First-principles data

crystal & system & theory & remark & BE(Co 2p3/2) relative to the Fermi edge with single-line experimental calibration [eV] \\
\hline
clean Co(0001) & surface Co atom (bonded to 9 Co, and to Si and Br of the adsorbate; 0.2 Å above the adsorbate-free surface's top heavy atom) beside reacted SiBr4 (split into BrSi (on Co) and 3 × Br (on Co)), coverage 1.19 per nm² & r2SCAN ΔSCF on r2SCAN+rVV10 geometries & its lab check passed, but had no case like this; its calibration, in a metal, may not carry over; other products may be lower; about the mean of a spin-split line & 778.28 \\